DFT (LDA) run on FeNiB2 in P21/m, (010) surface, 9.1 Å film finished: work function Φ = 5.4 eV
DFT-PBEsol run on V2ZnAl (110) surface in P4/mmm, 7.3 Å film finished: work function Φ = 4.2 eV
DFT-PBEsol run on ordered Zr0.5Ti0.5Si (100) surface in Pmn21, 5.6 Å film finished: work function Φ = 3.9 eV
WC run on BiPd (11-20) surface in P63/mmc, 4.3 Å film finished: work function Φ = 3.7 eV
DFT-r2SCAN run on NiAgCu2 in I-4m2, (100) surface, 3.7 Å film finished: work function Φ = 4.6 eV
DFT (LDA) run on LiAl3, (100) film, about 10 Å thick, with In for the outermost Al finished: work function Φ = 4.1 eV
DFT-PBEsol run on TaSi2C3 (11-20) surface in P3m1, 9.5 Å film finished: work function Φ = 4.2 eV
DFT-PBE run on TaWMo (010) surface in Fmm2, 9.2 Å film finished: work function Φ = 4.6 eV